Computed values

Within r²SCAN, Nb4GaSi [I422] is found to have a lowest optical phonon at the zone centre (negative if imaginary) of 129.3 cm⁻¹.

Within r²SCAN, Sr2FeO2F2 [I4/mmm] (-1.2% axial strain in the [110] direction) is found to have a lowest optical phonon at the zone centre (negative if imaginary) of 121.9 cm⁻¹.

Sr2CdI6 [P-31m] was studied in HSE06+D3, where its lowest optical phonon at the zone centre (negative if imaginary) equals 17.92 cm⁻¹.

D03-ordered Fe3Al (biaxially strained by +2% in the (001) plane, cell otherwise fixed) was studied in HSE06 (remark: doubtful: the run may have ended in a false, metastable or unconverged electronic or spin state), where its lowest optical phonon at the zone centre (negative if imaginary) equals -293.5 cm⁻¹.

Within PBEsol, AuAg4 [I4/m] (P = 10 GPa) is found to have a lowest optical phonon at the zone centre (negative if imaginary) of 109.4 cm⁻¹.

TaP [Cmcm] was studied in PET-MAD-S 1.6 (machine-learned potential), where its lowest optical phonon at the zone centre (negative if imaginary) equals 84.61 cm⁻¹.

Fe2CrCSn [P4/mmm] (+1.5% axial strain in the [001] direction) was studied in r²SCAN, where its lowest optical phonon at the zone centre (negative if imaginary) equals 144.2 cm⁻¹.

NaMgZnBO3Br2 [R3] was studied in r²SCAN, where its lowest optical phonon at the zone centre (negative if imaginary) equals 34.18 cm⁻¹, its mean electronic relative permittivity equals 2.481, its long-wavelength refractive index (mean over directions) equals 1.575 and its birefringence (extraordinary less ordinary index) equals 0.021.